First-principles data

GdVB4 (Cmmm); r2SCAN; bulk modulus: 208 GPa
Os3As4Te2 (P21/c); r2SCAN; bulk modulus: 156 GPa
AcIr2 (Fd-3m); r2SCAN; bulk modulus: 172 GPa
GdSc2Be3Si3 (P-6m2); r2SCAN; bulk modulus: 100 GPa
calcite CaCO3 (R-3c); PBE; bulk modulus: 74 GPa; vs experiment: bulk modulus 73.2 GPa (calcite)
HoOCl (Pmmn); r2SCAN+rVV10; bulk modulus: 35 GPa
CeAgSi (P63mc); r2SCAN; bulk modulus: 78 GPa
Zr3Cu4Ge4 (Immm); r2SCAN; bulk modulus: 143 GPa